Simulation summary

Compound & System & Theory & Remark & Result \\
\hline
amorphous In-Ga-Zn-O (In:Ga:Zn = 10:1:1) & Ga atom (neighbours O at 1.83, 1.85 and 1.87 Å; H at 1.63 Å; nearest metal Ga at 2.98 Å; 1.63 Å from the defect) at an O vacancy holding one H (charge +1; as H on metal; the missing O was bonded to 2 Ga and 1 Zn; nearest metals Ga at 1.8 Å, Zn at 1.9 Å, Ga at 2.8 Å, Ga at 3.2 Å and In at 3.5 Å) & LAK on r²SCAN geometries & such values missed their lab check; a learned potential made the glass & ⁷¹Ga NMR quadrupolar coupling parameter C_Q -6.7 MHz; quadrupolar asymmetry 0.12 \\
amorphous In-Ga oxide (In:Ga = 1:2) & Ga atom (bonded to 5 O; to 4 O without the defect; 3.94 Å from the defect) at an O vacancy holding one H (charge +1; as H on metal; the missing O was bonded to 2 In and 2 Ga; nearest metals Ga at 1.9 Å, In at 2.1 Å, In at 2.3 Å, Ga at 2.5 Å and Ga at 3.7 Å) & LAK on r²SCAN geometries & such values missed their lab check; a learned potential made the glass; the structure isn't a minimum in HSE06 & ⁷¹Ga NMR quadrupolar coupling parameter C_Q -22.4 MHz \\
Ga-Zn-O in the amorphous phase (Ga:Zn at. ratio 2:1) & Ga atom (bonded to 4 O; 3.72 Å from the defect) at an O vacancy holding one H (charge +1; as H on metal; the missing O was bonded to 2 Ga and 1 Zn; nearest metals Ga at 1.8 Å, Zn at 2.1 Å, Ga at 2.7 Å, Ga at 3.6 Å and Ga at 3.6 Å) & LAK on r²SCAN geometries & such values missed their lab check; a learned potential made the glass & ⁷¹Ga NMR quadrupolar coupling parameter C_Q 23.9 MHz \\
amorphous Ga-Zn oxide (Ga:Zn = 1:1) & Ga atom (bonded to 4 O at 1.86 to 1.89 Å), defect-free, quenched sample 5 & LAK on r²SCAN geometries & such values missed their lab check; a learned potential made the glass; the sign means little, as η is near 1 & ⁷¹Ga NMR quadrupolar coupling parameter C_Q 12.4 MHz \\
amorphous In-Ga-Zn-O (In:Ga:Zn = 4:1:1) & Ga atom (neighbours O at 1.82, 1.85, 1.88 and 1.90 Å; nearest metal Zn at 2.90 Å; 2.59 Å from the defect) at interstitial H (charge +1; as a hydroxyl; nearest metals Ga at 2.6 Å, In at 2.6 Å, In at 2.8 Å, In at 3.0 Å and In at 3.3 Å) & r²SCAN & such values missed their lab check; a learned potential made the glass; the structure isn't a minimum in HSE06; includes a lasting rearrangement of the glass & ⁷¹Ga NMR quadrupolar coupling parameter C_Q 20.6 MHz; quadrupolar asymmetry 0.39 \\
amorphous Ga-Zn oxide (Ga:Zn = 5:1) & Ga atom (bonded to 4 O at 1.82 to 1.90 Å), defect-free, quenched sample 6 & r²SCAN with semicore states & such values missed their lab check; a learned potential made the glass & ⁷¹Ga NMR quadrupolar coupling parameter C_Q -15.1 MHz \\
amorphous In-Ga-Zn-O (In:Ga:Zn = 1:4:1) & Ga atom (bonded to 5 O at 1.82 to 1.99 Å), defect-free, quenched sample 5 & LAK on r²SCAN geometries & such values missed their lab check; a learned potential made the glass; the sign means little, as η is near 1 & ⁷¹Ga NMR quadrupolar coupling parameter C_Q -16.5 MHz \\
amorphous In-Ga oxide (In:Ga = 1:5) & Ga atom (with a share of the trapped electrons; neighbours O at 1.93, 1.96 and 2.00 Å; nearest metal Ga at 2.62 Å; 1.3 Å from the defect) at an O vacancy (charge 0; the missing O was bonded to 1 In and 2 Ga; nearest metals Ga at 1.3 Å, Ga at 1.4 Å, In at 2.6 Å, Ga at 3.3 Å and In at 3.7 Å) & r²SCAN & such values missed their lab check; a learned potential made the glass & ⁷¹Ga NMR quadrupolar coupling parameter C_Q -20.8 MHz; quadrupolar asymmetry 0.45 \\
amorphous In-Ga-Zn-O (In:Ga:Zn = 3:2:1) & Ga atom (bonded to 4 O; 3.96 Å from the defect) at an O vacancy holding one H (charge +1; as H on metal; the missing O was bonded to 1 In, 1 Ga and 2 Zn; nearest metals In at 2.0 Å, Zn at 2.1 Å, Zn at 2.3 Å, Ga at 2.5 Å and In at 3.6 Å) & r²SCAN & such values missed their lab check; a learned potential made the glass; includes a lasting rearrangement of the glass & ⁷¹Ga NMR quadrupolar coupling parameter C_Q -15.3 MHz; quadrupolar asymmetry 0.76 \\
amorphous In-Ga-Zn-O (In:Ga:Zn = 1:3:6) & Ga atom (bonded to 4 O; 3.32 Å from the defect) at an O vacancy holding one H (charge +1; as H on metal; the missing O was bonded to 4 Zn; nearest metals Zn at 2.0 Å, Zn at 2.0 Å, Zn at 2.9 Å, Zn at 2.9 Å and Zn at 3.3 Å) & HSE06 on r²SCAN geometries & such values missed their lab check; a learned potential made the glass & ⁷¹Ga NMR quadrupolar coupling parameter C_Q 18.3 MHz \\
amorphous In-Ga-Zn oxide (In:Ga:Zn = 2:1:2) & Ga atom (bonded to 4 O; 3.59 Å from the defect) at interstitial H (charge -1; as a hydroxyl; nearest metals In at 2.7 Å, Zn at 2.7 Å, Zn at 2.7 Å, Ga at 2.9 Å and Zn at 3.0 Å) & HSE06 on r²SCAN geometries & such values missed their lab check; a learned potential made the glass; metals trap two of the electrons, and in HSE06 such forms are almost never as stable as charge +1; includes a lasting rearrangement of the glass & ⁷¹Ga NMR quadrupolar coupling parameter C_Q 10.1 MHz \\
InGaZnO$_4$ with an amorphous structure & Ga atom (bonded to 4 O; 3.45 Å from the defect) at interstitial H (charge -1; as a hydroxyl; nearest metals Ga at 2.6 Å, Ga at 2.7 Å, In at 2.9 Å, Ga at 3.0 Å and Ga at 3.4 Å) & LAK on r²SCAN geometries & such values missed their lab check; a learned potential made the glass; metals trap two of the electrons, and in HSE06 such forms are almost never as stable as charge +1; includes a lasting rearrangement of the glass & ⁷¹Ga NMR quadrupolar coupling parameter C_Q 29.3 MHz \\
In-Ga-O in the amorphous phase (In:Ga at. ratio 1:1) & Ga atom (bonded to 4 O; 2.51 Å from the defect) at an O vacancy (charge +2; the missing O was bonded to 3 In and 1 Ga; nearest metals In at 2.4 Å, In at 2.4 Å, Ga at 2.5 Å, In at 2.6 Å and Ga at 3.1 Å) & LAK on r²SCAN geometries & such values missed their lab check; a learned potential made the glass; includes a lasting rearrangement of the glass & ⁷¹Ga NMR quadrupolar coupling parameter C_Q -13.4 MHz \\
amorphous In-Ga-Zn oxide (In:Ga:Zn = 2:3:1) & Ga atom (with a share of the trapped electrons; neighbours O at 1.86, 1.90 and 1.91 Å; nearest metal In at 2.61 Å; 1.95 Å from the defect) at an O vacancy with one H 4.2 Å away (charge -1; as H on metal; the missing O was bonded to 2 In and 2 Ga; the metals nearest to the vacant site are In at 1.6 Å, Zn at 1.8 Å, Ga at 1.9 Å, Ga at 3.1 Å and Ga at 3.6 Å) & r²SCAN & such values missed their lab check; a learned potential made the glass; it may ionize in a larger cell; metals trap two of the electrons, and in HSE06 such forms are almost never as stable as charge +1 & ⁷¹Ga NMR quadrupolar coupling parameter C_Q -14.2 MHz; quadrupolar asymmetry 0.46 \\
amorphous In-Ga-Zn-O (In:Ga:Zn = 1:3:2) & Ga atom (bonded to 4 O; 2.81 Å from the defect) at an O vacancy holding one H (charge +1; as H on metal; the missing O was bonded to 2 In and 1 Ga; nearest metals In at 1.9 Å, In at 2.1 Å, Ga at 2.8 Å, Zn at 3.3 Å and Ga at 3.4 Å) & LAK on r²SCAN geometries & such values missed their lab check; a learned potential made the glass & ⁷¹Ga NMR quadrupolar coupling parameter C_Q 27.7 MHz \\
In-Ga-O in the amorphous phase (In:Ga at. ratio 2:1) & Ga atom (with a share of the trapped electrons; neighbours O at 1.90, 1.97 and 1.97 Å; nearest metal In at 3.06 Å; 1.5 Å from the defect) at an O vacancy (charge 0; the missing O was bonded to 2 In and 1 Ga; nearest metals Ga at 1.5 Å, In at 1.9 Å, In at 2.4 Å, In at 3.2 Å and Ga at 3.3 Å) & r²SCAN & such values missed their lab check; a learned potential made the glass & ⁷¹Ga NMR quadrupolar coupling parameter C_Q 26.9 MHz; quadrupolar asymmetry 0.08 \\
Ga$_2$O$_3$ with an amorphous structure & Ga atom (bonded to 4 O; 3.68 Å from the defect) at an O vacancy holding one H (charge +1; as H on metal; the missing O was bonded to 3 Ga; nearest metals Ga at 1.8 Å, Ga at 2.1 Å, Ga at 2.4 Å, Ga at 3.2 Å and Ga at 3.5 Å) & LAK on r²SCAN geometries & such values missed their lab check; a learned potential made the glass & ⁷¹Ga NMR quadrupolar coupling parameter C_Q -24.3 MHz \\
Ga-Zn-O in the amorphous phase (Ga:Zn at. ratio 1:2) & Ga atom (with a share of the trapped electrons; neighbours O at 1.83, 1.89 and 1.90 Å; nearest metal Zn at 2.58 Å; 1.59 Å from the defect) at an O vacancy (charge 0; the missing O was bonded to 1 Ga and 2 Zn; nearest metals Zn at 1.3 Å, Ga at 1.6 Å, Zn at 1.7 Å, Zn at 3.4 Å and Ga at 3.5 Å) & r²SCAN & such values missed their lab check; a learned potential made the glass & ⁷¹Ga NMR quadrupolar coupling parameter C_Q 10.6 MHz; quadrupolar asymmetry 0.56 \\
amorphous In-Ga-Zn oxide (In:Ga:Zn = 1:2:1) & Ga atom (bonded to 5 O; 3.85 Å from the defect) at interstitial H (charge -1; as H on metal; nearest metals Ga at 1.6 Å, Zn at 2.1 Å, In at 2.8 Å, Zn at 3.0 Å and Zn at 3.2 Å) & LAK on r²SCAN geometries & such values missed their lab check; a learned potential made the glass; usually not the lowest form at this charge & ⁷¹Ga NMR quadrupolar coupling parameter C_Q -23.4 MHz \\
amorphous In-Ga-Zn-O (In:Ga:Zn = 1:1:2) & Ga atom (bonded to 4 O; 3.65 Å from the defect) at an O vacancy with one H 3.1 Å away (charge -1; as H on metal; the missing O was bonded to 2 Ga and 1 Zn; the metals nearest to the vacant site are In at 1.8 Å, Zn at 2.1 Å, Ga at 2.7 Å, In at 3.0 Å and Ga at 3.1 Å) & LAK on r²SCAN geometries & such values missed their lab check; a learned potential made the glass; it may ionize in a larger cell; metals trap two of the electrons, and in HSE06 such forms are almost never as stable as charge +1 & ⁷¹Ga NMR quadrupolar coupling parameter C_Q -32.4 MHz \\
Ga-Zn-O in the amorphous phase (Ga:Zn at. ratio 1:5) & Ga atom (bonded to 4 O at 1.83 to 1.89 Å), defect-free, quenched sample 3 & LAK on r²SCAN geometries & such values missed their lab check; a learned potential made the glass & ⁷¹Ga NMR quadrupolar coupling parameter C_Q -12.6 MHz \\
In-Ga-O in the amorphous phase (In:Ga at. ratio 3:1) & Ga atom (bonded to 4 O at 1.81 to 1.86 Å) (the 2nd highest in coupling of 3 such), defect-free, quenched sample 7 & LAK on r²SCAN geometries & such values missed their lab check; a learned potential made the glass & ⁷¹Ga NMR quadrupolar coupling parameter C_Q -10.3 MHz \\